compound  symmetry  system  method  frequency below which heat is carried (50%) [cm-1]  frequency below which heat is carried (90%) [cm-1]
M'-fergusonite HoTaO4  -  at a temperature of 300 K  r²SCAN  65  288
cubic Ta3Al2C  P4_132, no. 213  at a temperature of 300 K  r²SCAN  66  116
YNb3S6  P63/mcm  at 600 K  r²SCAN  75  162
tetragonal BaAl2S4  I422, no. 97  at a temperature of 300 K  r2SCAN+rVV10  83  258
trigonal CaPdF6  P-31c, no. 163  at a temperature of 300 K  r²SCAN  42  236
monoclinic Ag2Cu2TeO6  C2/m, no. 12  at a temperature of 600 K  r²SCAN  76  225
Sc3SbTe3  I4132  at 600 K  r2SCAN+rVV10  33  117
tetragonal ordered Sn0.25Ge0.5Si0.25  I-42d, no. 122  at a temperature of 300 K  r²SCAN  46  102
orthorhombic CsBe4(BO3)3  Pnma, no. 62  at a temperature of 600 K  r²SCAN  119  532
Sr2MnSi2O7 melilite  -  at a temperature of 300 K  r2SCAN+U  48  188
monoclinic AgInW2O8  P2/c, no. 13  at a temperature of 600 K  r²SCAN  54  404
monoclinic Rb2TeSe4  C2/m, no. 12  at a temperature of 300 K  r2SCAN+rVV10  34  96